bare (110)-oriented molybdenum surface, surface Mo atom (bonded to 10 Mo, and to C and Si of the adsorbate; 0.2 Å above the adsorbate-free surface's top heavy atom) beside reacted SiMe2(NMe2)2 (split into C5H15N2Si (on Mo) and CH3 (on Mo)), adsorbate coverage of 0.89 per nm² | RPBE ΔSCF on r²SCAN+rVV10 geometries (remark: its lab check passed, but had no case like this; other products may be lower) | Mo 3d5/2 core-level binding energy relative to E_F (calibrated against one experimental peak) 227.76 eV | molybdenum 3d5/2 core-electron binding energy shift (ΔCEBE) from the same level in the substrate -0.13 eV